Simulation summary

| formula | space group | theory | CBM effective mass [m₀] |
|---|---|---|---|
| tetragonal ordered MgSe<sub>0.8</sub>Te<sub>0.2</sub> | I-4m2 | r²SCAN | 0.22 |